First-principles data

formula; system; theory; remark; min. Mo-C bond distance [Å]; longest Mo-C bond distance [Å]; shortest Mo(adsorbate)–Al(surface) bond length [Å]; longest Mo–Al(surf) bond length [Å]; vertical distance above the highest heavy atom of the adsorbate-free surface [Å]
bare Al(111) surface; "Mo atom (in C5MoO5; bonded to 5 C, and to 3 Al of the surface) of the adsorbed product of the step Mo(CO)6 → Mo(CO)5* + CO*, adsorbed at a surface density of 0.91 × 10¹⁴ per cm²"; r²SCAN+rVV10; the product may have lower forms; 1.99; 2.05; 3.02; 3.05; 2.7